Computed values

H_int in a-InGaSnZnO, In:Ga:Sn:Zn = 2:1:1:2, E_F at CBM, ½H₂ as reference state, 145-atom structure no. 1; HISS (remark: a learned potential made the glass; not checked against measurements); min. E_f over sites (charge state +1) -0.85 eV; energy of formation at the most favourable site (charge -1, only the hydride included at -1) 0.90 eV; ΔE_f of OH adjacent to two trapped electrons at its lowest-energy site (q = -1) 0.23 eV
interstitial hydrogen in amorphous indium germanium oxide (In:Ge = 5:1), E_F at CBM, ½H₂ as reference state, 155-atom structure no. 2; HISS (remark: a learned potential made the glass; not checked against measurements); energy of formation at the most favourable site (charge -1, only the hydride included at -1) 0.83 eV
interstitial hydrogen in amorphous indium zinc oxide (In:Zn = 1:2), E_F at CBM, ½H₂ as reference state, 156-atom structure no. 6; DD-PBE0 (remark: a learned potential made the glass; not checked against measurements; includes a lasting rearrangement of the glass); ΔE_f of OH adjacent to two trapped electrons at its lowest-energy site (q = -1) 0.31 eV
a-In-Ga-Zn-O (In:Ga:Zn = 5:1:6) containing an H_i defect, E_F at CBM, ½H₂ as reference state, 162-atom structure no. 6; HSE06 (relaxed in HSE06) (remark: a learned potential made the glass; not checked against measurements); min. E_f over sites (charge state +1) -1.01 eV
hydrogen interstitial (H_i) in amorphous Ga₂O₃, E_F at CBM, ½H₂ as reference state, 180-atom structure no. 6; HSE06 hybrid DFT (remark: a learned potential made the glass; not checked against measurements; includes a lasting rearrangement of the glass); ΔE_f of OH adjacent to two trapped electrons at its lowest-energy site (q = -1) -0.17 eV
an O vacancy in amorphous InGaZnO4 of low density (4.75 g/cm³), 168-atom sample no. 7, Fermi level at the conduction band minimum, against ½O2; HISS (remark: a learned potential made the glass; not checked against measurements); min. E_f over sites (charge state 0) 2.59 eV
interstitial hydrogen in amorphous indium magnesium oxide (In:Mg = 5:1), mean across samples, E_F at CBM, reservoir ½H₂; r2SCAN meta-GGA (remark: a learned potential made the glass; not checked against measurements); min. E_f over sites (charge state +1) -1.50 eV; energy of formation at the most favourable site (charge -1, only the hydride included at -1) 1.25 eV
interstitial H in amorphous SnO2, 156-atom sample no. 6, Fermi level at the conduction band minimum, against ½H2; DD-PBE0 (remark: a learned potential made the glass; not checked against measurements); min. E_f over sites (charge state +1) -1.63 eV; energy of formation at the most favourable site (charge -1, only the hydride included at -1) 0.10 eV; ΔE_f of OH adjacent to two trapped electrons at its lowest-energy site (q = -1) -1.19 eV
a-In-Si-Zn-O (In:Si:Zn = 3:1:2) containing an H_i defect, E_F at CBM, ½H₂ as reference state, 145-atom structure no. 5; HSE06 (relaxed in HSE06) (remark: a learned potential made the glass; not checked against measurements); min. E_f over sites (charge state +1) -1.09 eV; energy of formation at the most favourable site (charge -1, only the hydride included at -1) 0.33 eV
a-In-Al-Zn-O (In:Al:Zn = 3:1:2) containing an H_i defect, E_F at CBM, ½H₂ as reference state, 154-atom structure no. 1; DD-PBE0 (remark: a learned potential made the glass; not checked against measurements); min. E_f over sites (charge state +1) -0.70 eV; energy of formation at the most favourable site (charge -1, only the hydride included at -1) 0.26 eV
a-In-Sn-Zn-O (In:Sn:Zn = 4:1:1) containing an H_i defect, E_F at CBM, ½H₂ as reference state, 150-atom structure no. 2; DD-PBE0 (remark: a learned potential made the glass; not checked against measurements); min. E_f over sites (charge state +1) -1.30 eV; energy of formation at the most favourable site (charge -1, only the hydride included at -1) 0.69 eV
interstitial hydrogen in amorphous gallium zinc oxide (Ga:Zn = 2:1), E_F at CBM, ½H₂ as reference state, 168-atom structure no. 3; HSE06 hybrid DFT (remark: a learned potential made the glass; not checked against measurements); energy of formation at the most favourable site (charge -1, only the hydride included at -1) 0.22 eV
interstitial H in amorphous In2O3 (in cells of 150 atoms), E_F at CBM, ½H₂ as reference state, 150-atom structure no. 4; DD-PBE0 (remark: a learned potential made the glass; not checked against measurements); min. E_f over sites (charge state +1) -1.49 eV; energy of formation at the most favourable site (charge -1, only the hydride included at -1) 1.13 eV
a-In-Ga-Mg-O (In:Ga:Mg = 1:1:1) containing an H_i defect, E_F at CBM, ½H₂ as reference state, 154-atom structure no. 2; DD-PBE0 (remark: a learned potential made the glass; not checked against measurements; includes a lasting rearrangement of the glass); ΔE_f of OH adjacent to two trapped electrons at its lowest-energy site (q = -1) -0.61 eV
interstitial hydrogen in amorphous tin zinc oxide (Sn:Zn = 1:2), E_F at CBM, ½H₂ as reference state, 154-atom structure no. 1; HSE06 (relaxed in HSE06) (remark: a learned potential made the glass; not checked against measurements; includes a lasting rearrangement of the glass); ΔE_f of OH adjacent to two trapped electrons at its lowest-energy site (q = -1) -0.32 eV